First-principles data

Mo2S8Sn (space group #12) / HSE / density of states within about 0.4 eV of the Fermi level: 0.264 states/eV per atom
AgIrS2 (space group P-3m1) / HSE / density: 8.608 g/cm³ / mean distance to the nearest neighbour: 2.504 Å / lattice constant a: 3.615 Å / lattice constant c: 6.208 Å / mean distance from the Ag site to its 8 nearest neighbours: 2.914 Å
Cd2LaPt (space group #63) / PET-OMat-S (machine-learned potential) / volume: 23.9 Å³ per atom
ordered Mo0.75W0.25O3 (space group #8) / LC-ωPBE / onset of strong absorption (10 per μm): 9.292 eV / reflectance at 589 nm: 10.05 % / refractive index at 589 nm: 1.929 / extinction coefficient at 589 nm: 0.000 / refractive index at 193 nm: 2.124 / extinction coefficient at 193 nm: 0.000
AgBr2H (space group #140) / r²SCAN / energy of formation: -0.37 eV per atom
γ-elemental iron, under uniaxial strain of -1% in the [110] direction / LDA (VWN) / density of states within about 0.2 eV of the Fermi level: 1.194 states/eV per atom / mean Fermi velocity: 3.220 10⁵ m/s / spin polarisation near the Fermi level: -20.01 % / largest spin moment on one atom: 2.438 μB [experiment: unstrained Fe (γ, Fm-3m): ordered moment = 0.7 μB (for Fe, neutron diffraction)]
ordered AlP0.125As0.375Sb0.5 (space group #5) / r²SCAN / volume: 25.6 Å³ per atom
brookite titanium(IV) oxide, under uniaxial strain of -0.75% in the [100] direction / r²SCAN / calculated smallest direct gap: 2.700 eV [experiment: unstrained TiO2 (brookite, Pbca): band gap = 3.2 eV]